Computed values

When an arsenic-for-silicon substitution in triiron silicide (Fe3Si) (Fm-3m, #225) (1 out of 8) is calculated with PET-OMat-S (machine-learned potential), the ΔE_sub is 1.05 eV.
Experiment gives the (110) surface of GaP (F-43m) an electron affinity of 3.45 eV (single crystal, (110) face, cleaved surface, approximate preliminary value, photoemission). We ran PBEsol on the cubic gallium monophosphide (110) surface (9.6 Å thick) and found that its EA is 4.46 eV.
When the h-magnesium monoxide (0001) surface (12.7 Å thick) is calculated with PBE, the mean nearest-neighbour distance is 2.034 Å, the slab thickness between the outermost nuclei is 10.66 Å and the separation of the closest pair of atoms is 2.034 Å.
We ran PBE on the (001) surface of MnNi2Ge2 (Cmcm) (14.4 Å film) (remark: doubtful) and found that its work function Φ is 4.50 eV.